| compound | space group | theory | avg. distance from Ir to its 12 NNs [angstrom] | avg. distance from Co to its 12 NNs [angstrom] |
|---|---|---|---|---|
| monoclinic Cr<sub>4</sub>Co<sub>3</sub>IrC<sub>2</sub> | Cm | PBEsol | 2.606 | 2.584 |